Calculated properties

oxygen interstitial near the heterointerface of an amorphous HfO₂ film on amorphous In₂O₃, layer: amorphous HfO₂, distance from interface 2: 0.3 Å, bonded atoms: 1 Hf + 2 O (charge +2), 3 Hf (charge -2); r²SCAN (remark: one site in one model; the glass itself may hold the carrier; includes a wider rearrangement of the stack; its depth differs with its charge; the same calculation in HSE06 missed its lab check); transition level above valence band of amorphous In2O3 (0/-2) 1.08 eV